| Compound | Case | Theory | Remark | VBM depth below vacuum [eV] |
|---|---|---|---|---|
| SnSSe | 2D sheet | LDA | doubtful | 6.43 |